Simulation summary

Compound, Space group, System, Method, Result
Ni-Ru compound NiRu, P4/mmm, "(110)-oriented surface, d_slab = 7.2 Å", r2SCAN, density of states N(E) averaged over approximately EF ± 0.2 eV 1.604 states/eV per atom
In₂Ga₂AlP₅ (indium gallium aluminum phosphide), Cm, "gallium-site ruthenium (site 1 of 2), substitution level 1/6", r2SCAN, total magnetization of the cell 1 μB; highest spin moment of any atom 0.515 μB
Sr₃SnHf₂O₉ (strontium tin hafnium oxide), Cmmm, -, PBEsol, me* 0.41 m0
MgCd₃Hg₂Zn₂Te₈, C2, -, GLLB-SC, me* 0.07 m0